When an In atom (neighbours O at 2.06, 2.07, 2.07 and 2.07 Å; nearest metal Zn at 3.12 Å; 2.58 Å from the defect) at an O vacancy (charge +1; the missing O was bonded to 2 In and 1 Ga; nearest metals In at 2.1 Å, Ga at 2.5 Å, In at 2.6 Å, Zn at 3.1 Å and In at 4.0 Å) in amorphous In-Ga-Zn-O (In:Ga:Zn = 1:1:2) is calculated with LAK on r2SCAN geometries (remark: a learned potential made the glass; this form is never the stable one in HSE06), the site-projected s spin magnetisation (PAW sphere) is 0.004 electrons, the p-orbital spin population in the atom's PAW sphere is 0.005 electrons and the on-site d spin population (PAW sphere) is 0.007 electrons.
We ran r²SCAN on an O atom (neighbours Ga at 1.81 Å (which has 4 O), Zn at 1.99 Å (4 O), Zn at 2.01 Å (3 O); 2.86 Å from the defect) at an O vacancy holding one H (charge 0; as H on metal; the missing O was bonded to 1 Ga and 3 Zn; nearest metals Ga at 1.9 Å, Zn at 2.4 Å, Zn at 2.6 Å, Ga at 2.8 Å and Zn at 2.9 Å) in non-crystalline Ga-Zn oxide of metal composition Ga:Zn = 1:1 (remark: a learned potential made the glass; this form is never the stable one in HSE06) and found that its site-projected s spin magnetisation (PAW sphere) is 0.005 electrons and its p-orbital spin population in the atom's PAW sphere is 0.067 electrons.
When a Ga atom (neighbours O at 1.92, 1.92, 1.94, 1.95 and 1.97 Å; nearest metal Ga at 2.84 Å; 4.21 Å from the defect) at an O vacancy (charge +1; the missing O was bonded to 1 Ga and 3 Zn; nearest metals Ga at 1.6 Å, Zn at 2.0 Å, Zn at 2.0 Å, Zn at 2.6 Å and Zn at 3.5 Å) in amorphous In-Ga-Zn oxide (In:Ga:Zn = 1:3:6) is calculated with r²SCAN (remark: a learned potential made the glass; this form is never the stable one in HSE06), the site-projected s spin magnetisation (PAW sphere) is 0.002 electrons, the p-orbital spin population in the atom's PAW sphere is 0.002 electrons and the on-site d spin population (PAW sphere) is 0.002 electrons.
When a Ga atom (neighbours O at 1.86, 1.88 and 1.89 Å; nearest metal Zn at 2.90 Å; 4.66 Å from the defect) with the most spin in its sphere at an O vacancy holding one H (charge 0; as H on metal; the missing O was bonded to 1 In and 3 Ga; nearest metals Ga at 1.8 Å, Ga at 2.0 Å, Ga at 2.4 Å, In at 2.5 Å and Ga at 3.3 Å) in amorphous In-Ga-Zn-O (In:Ga:Zn = 1:4:1) is calculated with LAK on r2SCAN geometries (remark: a learned potential made the glass; this form is never the stable one in HSE06), the site-projected s spin magnetisation (PAW sphere) is 0.125 electrons, the p-orbital spin population in the atom's PAW sphere is 0.112 electrons and the on-site d spin population (PAW sphere) is 0.004 electrons.
We ran LAK on r2SCAN geometries on a Ga atom (neighbours O at 1.84, 1.85, 1.87 and 1.93 Å; nearest metal Ga at 2.72 Å; 4.49 Å from the defect) at an O vacancy (charge +1; the missing O was bonded to 1 In and 2 Ga; nearest metals Ga at 2.2 Å, In at 2.3 Å, Ga at 2.9 Å, In at 2.9 Å and Zn at 3.6 Å) in amorphous InGaZnO4 (remark: a learned potential made the glass; this form is never the stable one in HSE06) and found that its site-projected s spin magnetisation (PAW sphere) is 0.004 electrons, its p-orbital spin population in the atom's PAW sphere is 0.004 electrons and its on-site d spin population (PAW sphere) is 0.001 electrons.
When a Ga atom (neighbours O at 1.81, 1.83 and 1.84 Å; nearest metal Ga at 2.77 Å; 1.84 Å from the defect) with the most spin in its sphere at an O vacancy (charge +1; the missing O was bonded to 1 In and 2 Ga; nearest metals Ga at 1.8 Å, Ga at 1.8 Å, In at 2.5 Å, Ga at 3.0 Å and Zn at 3.2 Å) in amorphous In-Ga-Zn-O (In:Ga:Zn = 1:3:2) is calculated with r²SCAN (remark: a learned potential made the glass; this form is never the stable one in HSE06), the site-projected s spin magnetisation (PAW sphere) is 0.051 electrons, the p-orbital spin population in the atom's PAW sphere is 0.091 electrons and the on-site d spin population (PAW sphere) is 0.016 electrons.
We ran HSE06 on r2SCAN geometries on a Ga atom (neighbours O at 1.83, 1.85, 1.87 and 1.89 Å; nearest metal Ga at 3.07 Å; 4.64 Å from the defect) at an O vacancy (charge +1; the missing O was bonded to 3 Ga; nearest metals Ga at 1.8 Å, Ga at 1.9 Å, Ga at 2.5 Å, Zn at 3.1 Å and Ga at 3.4 Å) in non-crystalline Ga-Zn oxide of metal composition Ga:Zn = 5:1 (remark: a learned potential made the glass; this form is never the stable one in HSE06) and found that its site-projected s spin magnetisation (PAW sphere) is 0.003 electrons, its p-orbital spin population in the atom's PAW sphere is 0.004 electrons and its on-site d spin population (PAW sphere) is 0.001 electrons.
When an O atom (neighbours Zn at 1.92 Å (which has 4 O), In at 2.05 Å (6 O), Zn at 2.11 Å (4 O), In at 2.22 Å (6 O); 2.54 Å from the defect) at interstitial H (charge 0; as H on metal; nearest metals Zn at 1.7 Å, In at 2.3 Å, In at 2.5 Å, In at 3.1 Å and Zn at 3.2 Å) in amorphous In-Ga-Zn oxide (In:Ga:Zn = 5:1:6) is calculated with HSE06 on r2SCAN geometries (remark: a learned potential made the glass; the structure isn't a minimum in HSE06; this form is never the stable one in HSE06), the site-projected s spin magnetisation (PAW sphere) is 0.003 electrons and the p-orbital spin population in the atom's PAW sphere is 0.091 electrons.
We ran LAK on r2SCAN geometries on an In atom (neighbours O at 2.10, 2.13, 2.16, 2.20, 2.21 and 2.30 Å; nearest metal Zn at 2.94 Å; 3.99 Å from the defect) at interstitial H (charge 0; as H on metal; nearest metals Zn at 1.6 Å, Zn at 1.7 Å, Zn at 2.8 Å, In at 2.9 Å and Zn at 3.4 Å) in non-crystalline In-Zn oxide of metal composition In:Zn = 1:3 (remark: a learned potential made the glass; the structure isn't a minimum in HSE06; this form is never the stable one in HSE06) and found that its site-projected s spin magnetisation (PAW sphere) is -0.002 electrons, its p-orbital spin population in the atom's PAW sphere is -0.002 electrons and its on-site d spin population (PAW sphere) is 0.000 electrons.
We ran HSE06 on r2SCAN geometries on a Zn atom (neighbours O at 1.89, 1.95, 1.97 and 2.08 Å; nearest metal Ga at 3.04 Å; 4.85 Å from the defect) at an O vacancy (charge +1; the missing O was bonded to 2 Ga and 2 Zn; nearest metals Ga at 1.7 Å, Zn at 2.4 Å, Zn at 2.7 Å, Ga at 2.9 Å and Zn at 3.3 Å) in non-crystalline Ga-Zn oxide of metal composition Ga:Zn = 1:2 (remark: a learned potential made the glass; it may ionize in a larger cell; this form is never the stable one in HSE06) and found that its site-projected s spin magnetisation (PAW sphere) is 0.003 electrons, its p-orbital spin population in the atom's PAW sphere is 0.002 electrons and its on-site d spin population (PAW sphere) is 0.001 electrons.
We ran LAK on r2SCAN geometries on a Zn atom (neighbours O at 1.91, 1.92 and 1.95 Å; nearest metal Zn at 2.89 Å; 1.85 Å from the defect) at an O vacancy (charge +1; the missing O was bonded to 1 Ga and 2 Zn; nearest metals Ga at 1.7 Å, Zn at 1.9 Å, Zn at 2.0 Å, Ga at 3.1 Å and Zn at 3.2 Å) in non-crystalline Ga-Zn oxide of metal composition Ga:Zn = 1:5 (remark: a learned potential made the glass; this form is never the stable one in HSE06) and found that its site-projected s spin magnetisation (PAW sphere) is 0.005 electrons, its p-orbital spin population in the atom's PAW sphere is 0.020 electrons and its on-site d spin population (PAW sphere) is 0.015 electrons.
We ran HSE06 on r2SCAN geometries on an In atom (neighbours O at 2.07, 2.10, 2.11, 2.20 and 2.30 Å; nearest metal Ga at 3.10 Å; 2.27 Å from the defect) at an O vacancy (charge +1; the missing O was bonded to 1 In and 2 Ga; nearest metals Ga at 1.8 Å, Ga at 2.0 Å, In at 2.3 Å, In at 3.3 Å and Ga at 3.5 Å) in amorphous In-Ga oxide (In:Ga = 1:2) (remark: a learned potential made the glass; it may ionize in a larger cell; this form is never the stable one in HSE06) and found that its site-projected s spin magnetisation (PAW sphere) is 0.008 electrons, its p-orbital spin population in the atom's PAW sphere is 0.004 electrons and its on-site d spin population (PAW sphere) is 0.003 electrons.